Simulation summary

CN2Ta2W (Pm, monoclinic) (+1.2% uniaxial strain parallel to [001]) was studied in r²SCAN, where its a-axis length equals 5.170 Å, its lattice constant b equals 2.886 Å, its unit-cell edge length c equals 5.299 Å, its crystallographic density D_x equals 14.19 g/cm³, its average distance from each atom to its closest neighbor equals 2.083 Å and its distance from tungsten to the closest atom in its first coordination shell equals 2.135 Å.